Compound & Space group & System & Functional & Calculated gap between filled and empty levels [eV] \\
\hline
SbP & R3m, rhombohedral & neutral V$_{\mathrm{Sb}}$ defect, calculated in a cell of 32 atoms & HSE06+D3(BJ) & 0.000 \\